First-principles data

DD-RSH-CAM gives antimony substituting for selenium in zinc-blende ZnSe (F-43m) a Sb–Zn nearest-neighbour bond length for charge +3 of 2.70 Å, an off-centre displacement of the Sb atom at charge +3 of 1.28 Å, a Sb–Zn nearest-neighbour bond length for charge +1 of 2.62 Å, an off-centre displacement of the Sb atom at charge +1 of 0.07 Å, a Sb–Zn nearest-neighbour bond length for charge 0 of 2.55 Å and an off-centre displacement of the Sb atom at charge 0 of 0.05 Å.